Calculated properties

formula; space group; theory; rigidity modulus [GPa]; Young's modulus of elasticity [GPa]
Ga2MoO6; No. 136; r2SCAN meta-GGA; 104; 269